Simulation summary

Within r²SCAN, Ta2VIr in P42/mmc is found to have an ε1 at 633 nm of 0.11 and an ε2 at 633 nm of 41.

Within r²SCAN, Ni5ZnAl6 in Cmmm is found to have a 3d-projected electron count per Ni site in the occupied bands of 9.0, a nickel 3d band centre (filled states only, Fermi level at zero) of -2.44 eV, a 3d-projected electron count per Zn site in the occupied bands of 9.9, a zinc 3d band centre (filled states only, Fermi level at zero) of -8.61 eV, a 3p-projected electron count per Al site in the occupied bands of 2.5 and an aluminum 3p band centre (filled states only, Fermi level at zero) of -4.68 eV.

Within r²SCAN, Y2CuO4 in I4/mmm is found to have a distance to the convex hull of 31 meV/atom, a cohesive energy Ec of 6.31 eV/atom and a calculated density of 5.90 g/cm3.

Within r²SCAN, SrBiO3 in P21/c is found to have an electron DOS effective mass of 0.44 m_e, an effective density of states for electrons at T = 300 K of 7.4e+18 per cm³, an E_CB2 − E_CB1 of 0.02 eV, a hole effective mass of 1.0 m_e, a density of states effective mass of holes of 3.8 m_e and a valence band effective density of states Nv at 300 K of 1.9e+20 per cm³.

Within r²SCAN, CrFe2Ir in I4/mmm is found to have a C11 of 222 GPa, a C12 of 138 GPa, a C13 of 154 GPa, a C33 of 257 GPa, a C44 of 120 GPa and a C66 of 127 GPa.

Within r²SCAN, CoInAs in Pmn21 is found to have an average imaginary part of the interband relative permittivity (800–2500 nm) of 22.

Within r2SCAN+rVV10 shifted to the HSE06 gap, C14H14Cl2HgN2O in P-1 is found to have a static refractive index n(0) of 1.91, a clamped-ion dielectric permittivity ε(∞) of 3.65, a refractive index at a wavelength of 589 nm of 2.06, a Δn(λ → ∞) of 0.562, a Δn at 589 nm of 0.844 and a direct absorption onset at α = 1 μm⁻¹ of 2.84 eV.

Tl3Cu2NiBr9 in P-3m1 was studied in r2SCAN+U+rVV10, where its Tl 6s projected DOS at the Fermi level (states/eV per Tl atom) equals 0.00, its Tl 6p projected DOS at the Fermi level (states/eV per Tl atom) equals 0.011, its Cu 3d projected DOS at the Fermi level (states/eV per Cu atom) equals 0.38, its Ni 3d projected DOS at the Fermi level (states/eV per Ni atom) equals 0.10 and its Br 4p projected DOS at the Fermi level (states/eV per Br atom) equals 0.35.

Nb2CoPd in P4/mmm was studied in r²SCAN, where its average QTAIM atomic volume of Nb equals 14.4 Å^3, its average QTAIM atomic volume of Co equals 14.0 Å^3 and its average QTAIM atomic volume of Pd equals 18.1 Å^3.

Within r²SCAN, Ra2LuO3Cl in P4/nmm is found to have a formation enthalpy of -3.18 eV/atom.

RaPb3Cl8 in Pm-3m was studied in r2SCAN+rVV10, where its formation enthalpy equals -1.80 eV/atom.

Bi4GeSe7 in P-3m1 was studied in HSE06+SOC, where its minimum electron effective mass m*e,min over all directions equals 0.12 m_e, its maximum electron effective mass m*e,max over all directions equals 0.61 m_e, its electron DOS effective mass equals 0.16 m_e, its effective density of states for electrons at T = 300 K equals 1.6e+18 per cm³, its hole effective mass equals 0.26 m_e and its hole effective mass along the lightest direction equals 0.20 m_e.

AgCuRhO4 in Imma was studied in r2SCAN+U, where its magnetization M equals 0.14 μB per atom.

Ag2Au2Sb in P4/mbm was studied in r²SCAN, where its nearest-neighbour bond length d(Ag–Au) equals 2.78 angstrom and its nearest-neighbour bond length d(Au–Sb) equals 2.99 angstrom.

PaPuO4 in R-3m was studied in r2SCAN+U, where its 6d-projected electron count per Pa site in the occupied bands equals 1.5, its occupied Pa 6d band centre relative to the VBM equals -5.70 eV, its 5f-projected electron count per Pa site in the occupied bands equals 1.5, its occupied Pa 5f band centre relative to the VBM equals -4.05 eV, its 6d-projected electron count per Pu site in the occupied bands equals 1.1 and its occupied Pu 6d band centre relative to the VBM equals -5.05 eV.

La5CuAg4 in P4/mmm was studied in r²SCAN, where its 5d-projected electron count per La site in the occupied bands equals 2.3, its lanthanum 5d band centre (filled states only, Fermi level at zero) equals -1.72 eV, its 4f-projected electron count per La site in the occupied bands equals 0.2, its lanthanum 4f band centre (filled states only, Fermi level at zero) equals -1.43 eV, its 3d-projected electron count per Cu site in the occupied bands equals 9.7 and its copper 3d band centre (filled states only, Fermi level at zero) equals -2.99 eV.